Calculated properties

* Zr2Pt2GaBi (I-42d), (001) surface, ending in 2 Pt over Zr2GaBi, from the bulk band edges: r²SCAN electron affinity χ 3.8 eV
* mullite-type Ga4Bi2O9(010) slab, terminated by Bi (out of BiGa) over 2 O, Ga (out of BiGa), O, O, Ga2O, O, O, BiGa, 2 O, 2 O, BiGa and O: r²SCAN outward shift δz of outer Bi atoms with respect to mid-slab -0.09 Å